Calculated properties

Formula & Symmetry & Case & Method & Remark & Result \\
\hline
SrZrO3 & Pnma & Zr vacancy & hybrid DFT (HSE06) & - & (4+/3+) charge transition level above the VBM 1.17 eV; (4+/3+) charge transition level below the CBM 4.14 eV; (0/4−) charge transition level above the VBM 1.72 eV; (0/4−) charge transition level below the CBM 3.59 eV \\
ordered Hg$_{0.5}$Cd$_{0.5}$Te & #31 & antisite tellurium on the mercury sublattice ($\mathrm{Te_{Hg}}$) & hybrid DFT (HSE06) & - & (2+/+) charge transition level above the VBM 0.08 eV; (2+/+) charge transition level below the CBM 0.64 eV; (+/0) charge transition level above the VBM 0.17 eV; (+/0) charge transition level below the CBM 0.55 eV \\
aluminum antimonide & - & titanium dopant on an aluminum site ($\mathrm{Ti_{Al}}$) & hybrid DFT (HSE06) & - & (+/0) charge transition level above the VBM 0.15 eV; (+/0) charge transition level below the CBM 1.61 eV; (0/−) charge transition level above the VBM 1.01 eV; (0/−) charge transition level below the CBM 0.75 eV \\
half-Heusler NbRuSb & - & tellurium dopant on an antimony site ($\mathrm{Te_{Sb}}$) & hybrid DFT (HSE06) & further charges may be stable & (+/0) charge transition level above the VBM 1.02 eV; (+/0) charge transition level below the CBM 0.00 eV \\